Compound & Symmetry & System & Method & Density of states within about 0.4 eV of the Fermi level [states/eV per atom] \\
\hline
Ag3AuGeSb3 & #123 & - & PBEsol & 0.479 \\
PdNi2Ge2 & #1 & In_{Pd} (12-fold site), sublattice concentration 1/6 & HSE06 & 0.294 \\
CV2 & #164 & Fe_{V}, sublattice concentration 1/18 & r2SCAN+rVV10 & 0.555 \\
PdAg3 & #194 & Ag_{Pd}^{0}, 24-atom simulation cell & HLE17 & 0.208 \\
Zr5InPb3 & #193 & - & r2SCAN & 0.640 \\
CuHf2Bi3 & #115 & Ge_{Bi} (8-fold site), sublattice concentration 1/12 & MS1 & 0.590 \\
ScHfTi6 & #38 & - & r2SCAN & 1.004 \\
MgTi4N5 & #71 & - & r2SCAN & 0.308 \\